Simulation summary

N12 run on Al1 Cu1 Ga1 Hf1 (Pmmm, no. 47), neutral interstitial hydrogen atom, 32-atom host supercell, chemical potentials taken from the elemental phases (remark: doubtful: it includes the strain energy of another functional's geometry) finished: E_form = 0.20 eV
HSE06 hybrid DFT run on Nb2 Rh9 Sc1 (P4/mmm, no. 123), neutral niobium-on-rhodium antisite defect (site 4 of 4), 48-atom host supercell, chemical potentials taken from the elemental phases (remark: doubtful: it includes the strain energy of another functional's geometry) finished: E_form = 0.39 eV
r2SCAN meta-GGA run on Mn1 O8 Sb1 Sn2 (Cmmm, no. 65), neutral antimony-on-tin antisite defect, 24-atom host supercell, chemical potentials taken from the elemental phases (remark: doubtful) finished: E_form = 1.17 eV
DFT (PBEsol) run on Li2MoOF5 (Cm), neutral F vacancy (site 2 of 3), 27-atom cell, from the pure elements finished: E_form = 4.98 eV